crystal & space group & system & method & remark & result \\
\hline
α-cristobalite SiO2(101) with 4.9 NH2 per nm² & - & band of the twist of NH2 bonded to Hf and Si (mixed with the wag of NH2 bonded to Hf and Si; the lower in wavenumber of 2 such; one mode per cell) at the reacting site after the step N-H* + HfCl4 → N-HfCl3* + HCl, 1.6 nm² cell & rev-vdW-DF2 & such values missed their lab check in r2SCAN+rVV10; one of several forms of this termination; the product may have lower forms & harmonic wavenumber 962 cm-1 \\
Si(111), with one CH3 on each top Si atom & - & band of the symmetric C-H stretch of CH3 bonded to Si (9 modes per cell), 1.2 nm² cell & r2SCAN+rVV10 & - & harmonic wavenumber (intensity-weighted mean) 3024 cm-1; anharmonic wavenumber (Morse estimate) 2897 cm-1; harmonic wavenumber with D in place of H 2169 cm-1 \\
β-silicon nitride & P6$_{3}$/m & Mg–Ti complex (Mg$_\text{Si}$–Ti$_\text{Si}$), charge -2, C1 symmetry, local vibrational mode: the highest of 4, mostly of atoms other than the defect's Mg & HSE06 at r2SCAN's lattice & - & harmonic wavenumber 1210 cm-1 \\